Calculated properties

beta-Ga₂O₃ [#12], Sb-on-Ga substitution (Sb(Ga)), Ga_oct site, q = 0 by r2SCAN => off-center displacement of Sb 0.10 angstrom
alpha-Al2O3 [R-3c], Sb on Al's site, charge -2, Sb relaxed off the site by r2SCAN => off-center displacement of Sb 0.77 angstrom
4H-SiC, Sb-on-C substitution (Sb(C)), 4H, on C(h), q = 0, 2S = 1 by r2SCAN => off-center displacement of Sb 0.11 angstrom
B3 AlAs, Sb-on-As substitution (Sb(As)), neutral charge state by r2SCAN => off-center displacement of Sb 0.00 angstrom